Computed values

DFT-r2SCAN run on orthorhombic PbO₂ (space group Pnma) finished: average self-force constant of Pb = 260 N/m, average self-force constant of O = 156 N/m
r2SCAN+rVV10 run on monoclinic C₄H₆ClN₃Zn (space group P2₁/c) finished: average self-force constant of Zn = 171 N/m, average self-force constant of C = 844 N/m, average self-force constant of N = 643 N/m, average self-force constant of H = 224 N/m, average self-force constant of Cl = 70 N/m
DFT-r2SCAN run on hexagonal Y₂AgAuO₄ (space group P6̄m2) finished: average self-force constant of Ag = 132 N/m, average self-force constant of Y = 216 N/m, average self-force constant of Au = 176 N/m, average self-force constant of O = 184 N/m
r2SCAN+rVV10 run on tetragonal Hf₃Te₂ (space group I4/mmm) finished: average self-force constant of Hf = 162 N/m, average self-force constant of Te = 125 N/m
DFT-r2SCAN run on cubic Hf₃GeO₈ (space group P4̄3m) finished: average self-force constant of Hf = 361 N/m, average self-force constant of Ge = 505 N/m, average self-force constant of O = 256 N/m
r2SCAN+rVV10 run on Pb2O3 (space group Cmcm) finished: average self-force constant of Pb = 199 N/m, average self-force constant of O = 126 N/m
DFT-r2SCAN run on rynersonite (CaTa₂O₆) finished: average self-force constant of Ca = 109 N/m, average self-force constant of Ta = 511 N/m, average self-force constant of O = 232 N/m
DFT-r2SCAN run on orthorhombic AgAuF₄ (space group Fddd) finished: average self-force constant of Ag = 49 N/m, average self-force constant of Au = 531 N/m, average self-force constant of F = 128 N/m
DFT-r2SCAN run on rhombohedral Mn₃TiSe₆ (space group R3) finished: average self-force constant of Mn = 91 N/m, average self-force constant of Ti = 81 N/m, average self-force constant of Se = 88 N/m
r2SCAN+U run on trigonal NiRhAsO₆ (space group P3̄1c) finished: average self-force constant of Ni = 138 N/m, average self-force constant of Rh = 626 N/m, average self-force constant of As = 405 N/m, average self-force constant of O = 246 N/m
DFT-r2SCAN run on rhombohedral AgPS₂ (space group R3̄) finished: average self-force constant of Ag = 35 N/m, average self-force constant of P = 195 N/m, average self-force constant of S = 137 N/m
r2SCAN+U+rVV10 run on monoclinic Rb₂WBr₆ (space group C2/m) finished: average self-force constant of Rb = 16 N/m, average self-force constant of W = 249 N/m, average self-force constant of Br = 68 N/m
DFT-r2SCAN run on γ-BaP₂O₆ finished: average self-force constant of Ba = 94 N/m, average self-force constant of P = 1017 N/m, average self-force constant of O = 375 N/m
DFT-r2SCAN run on tetragonal CaSiP₂ (space group P4₁2₁2) finished: average self-force constant of Ca = 64 N/m, average self-force constant of Si = 234 N/m, average self-force constant of P = 162 N/m
r2SCAN+rVV10 run on monoclinic SiTe₂ (space group P2₁/c) finished: average self-force constant of Si = 187 N/m, average self-force constant of Te = 110 N/m
r2SCAN+rVV10 run on monoclinic Cu₂ZnSnTe₂Se₂ (space group C2) finished: average self-force constant of Cu = 69 N/m, average self-force constant of Zn = 86 N/m, average self-force constant of Sn = 156 N/m, average self-force constant of Te = 128 N/m, average self-force constant of Se = 128 N/m